Calculated properties

Compound  Symmetry  Case  Functional  Result
Mg6ZnAl  P-6m2  neutral Zn vacancy, 48-atom cell  r²SCAN  density of states within about 0.4 eV of the Fermi energy 0.346 states/eV per atom
AlHfNbO6  P42nm  -  rMS-RPBEl  harmonic mean of the directional hole effective masses 1.954 m_0
YSrF5  C2/c, no. 15  substitutional titanium impurity at the yttrium site, 1 of 4 replaced  GGA-PBEsol  total spin moment ms of the cell 1 Bohr magnetons; largest local magnetic moment (spin contribution) 0.794 Bohr magnetons
TiK2BrCl5  I4mm, no. 107  -  HSE  density 2.508 g/cc; average nearest-neighbor distance ⟨dNN⟩ 2.619 Å; lattice constant a 7.061 Å; lattice constant c 10.18 Å; average distance from K to its 12 nearest neighbors 3.557 Å
ordered LiSrAs0.5P0.5  Pmc2_1, no. 26  -  WC  enthalpy of formation -1.03 eV atom⁻¹
Ir3RuO8  Immm, no. 71  neutral native oxygen interstitial, periodic cell with 24 atoms  GGA-PBEsol  density of states within about 0.4 eV of the Fermi energy 0.485 states/eV per atom
GaCrTaC (11-20) surface  P-3m1, no. 164  film 4.5 angstroms in thickness  r²SCAN  average nearest-neighbor distance ⟨dNN⟩ 2.119 Å; height difference between the highest and lowest nuclei in the film 3.060 Å; shortest interatomic distance 1.874 Å
PdVNb6  I4/mmm, no. 139  substitutional nickel impurity at the palladium site, 1 of 4 replaced  MACE-MPA-0 (machine-learned potential)  ΔE_sub 0.33 eV
TaNi4P2  P42/mnm  neutral P vacancy, 28-atom cell  PBEsol+DMFT  largest long-lived d-shell local moment in the paramagnetic state 0.118 Bohr magnetons; instantaneous d-shell moment (maximum over sites) 1.024 Bohr magnetons
Hf6RuGa2  P-62m  -  HSE  density of states within about 0.4 eV of the Fermi energy 0.731 states/eV per atom
Cr8N (100) surface  P4_2/mnm, no. 136  film 16.5 angstroms in thickness  HSE  theoretical E_gap 0.00 eV
GaScMg (10-10) surface  P-62m, no. 189  film 18.1 angstroms in thickness  HSE  vacuum work function 3.57 eV